Calculations on the ordered Ca0.75Sr0.25(111) surface [Pm-3m] (thickness t = 6.4 Å) with LDA yield a density of states N(E) averaged over approximately EF ± 0.2 eV of 1.190 states/eV per atom.

With r2SCAN+D3(BJ)-ATM, we obtain for bcc Mo a density of states N(E) averaged over approximately EF ± 0.2 eV of 0.564 states/eV per atom and an average Fermi velocity of 8.347 10⁵ m/s.